First-principles data

Al2Cu [P-3m1], (10-10) surface, 9.8 Å film
functional: PBEsol
N(E) within ~0.2 eV of E_F: 0.357 states/eV per atom

TiVSi4(010) surface [Amm2], 5.2 Å thin film
functional: optB88-vdW
N(E) within ~0.2 eV of E_F: 0.747 states/eV per atom

Heusler VCo2Sn(110) surface, 6.3 Å thin film
functional: PBEsol
N(E) within ~0.2 eV of E_F: 1.177 states/eV per atom
electron spin polarization in an energy window around E_F: 27.07 %
largest single-site spin moment (m_max): 0.551 μ_B

Sn [Fm-3m], (111) surface, 11.2 Å film
functional: PBEsol
N(E) within ~0.2 eV of E_F: 0.550 states/eV per atom

titanium monosilicide(010) surface [Cmmm], 16.5 Å thin film
functional: PBEsol
N(E) within ~0.2 eV of E_F: 0.646 states/eV per atom

zirconium nitride, (10-10) film, around 8 angstroms thick, outermost zirconium swapped out for titanium
functional: PBE
N(E) within ~0.2 eV of E_F: 0.378 states/eV per atom

InSb, (010) film, about 9 Å thick
functional: PBE
remark: doubtful
N(E) within ~0.2 eV of E_F: 0.371 states/eV per atom

PdCoO2 delafossite(11-20) surface, 7.0 Å thin film
functional: LDA
N(E) within ~0.2 eV of E_F: 0.552 states/eV per atom

Li3Mg2 [C2/m]
functional: PBE
N(E) within ~0.2 eV of E_F: 0.442 states/eV per atom
Voigt–Reuss–Hill shear modulus: 12.29 GPa
VRH-averaged elastic modulus E: 31.20 GPa

InBP2(11-20) surface [P3m1], 5.5 Å thin film
functional: LDA
N(E) within ~0.2 eV of E_F: 0.321 states/eV per atom

pyrite-type copper disulfide(001) surface, 11.4 Å thin film
functional: r²SCAN+rVV10
N(E) within ~0.2 eV of E_F: 0.440 states/eV per atom

RuPt(11-20) surface [P-6m2], 9.6 Å thin film
functional: PBEsol
N(E) within ~0.2 eV of E_F: 1.521 states/eV per atom

ordered Hf0.4Zr0.6N(100) surface [C2/m], 9.3 Å thin film
functional: PBEsol
N(E) within ~0.2 eV of E_F: 0.311 states/eV per atom

B32 LiZn(111) surface, 3.5 Å thin film
functional: PBE
remark: doubtful
N(E) within ~0.2 eV of E_F: 0.564 states/eV per atom

LiCd [R-3m], (10-10) surface, 5.2 Å film
functional: PBEsol
remark: doubtful
N(E) within ~0.2 eV of E_F: 0.524 states/eV per atom

TaNbC [P3m1]
functional: PBE
N(E) within ~0.2 eV of E_F: 0.295 states/eV per atom

Au3Bi(100) surface [Pmmn], 9.3 Å thin film
functional: PBEsol
N(E) within ~0.2 eV of E_F: 0.379 states/eV per atom

WMo6 [C2/m], (110) surface, 4.3 Å film
functional: PBE
N(E) within ~0.2 eV of E_F: 1.173 states/eV per atom

CoNiSi4 [C2/m], (100) surface, 6.2 Å film
functional: optB88-vdW
remark: doubtful
N(E) within ~0.2 eV of E_F: 0.233 states/eV per atom

Zr2CN(11-20) surface [R-3m], 8.2 Å thin film
functional: PBE
N(E) within ~0.2 eV of E_F: 0.274 states/eV per atom

beta-cobalt aluminide(110) surface, 16.1 Å thin film
functional: PBE
N(E) within ~0.2 eV of E_F: 0.494 states/eV per atom

L12 PdCu3(111) surface, 8.6 Å thin film
functional: PW91
N(E) within ~0.2 eV of E_F: 0.321 states/eV per atom

WO2, (100) film, about 10 Å thick, with S for the outermost O
functional: PBE
N(E) within ~0.2 eV of E_F: 0.341 states/eV per atom

TiTaNbC3(11-20) surface [P3m1], 9.3 Å thin film
functional: r2SCAN
N(E) within ~0.2 eV of E_F: 0.358 states/eV per atom